1. MoSeTe (P63mc), +1% biaxial strain in the (0001) plane, other dimensions held: PBE+D3(BJ) lowest zone-center optical phonon frequency (negative if imaginary) 29.63 cm⁻¹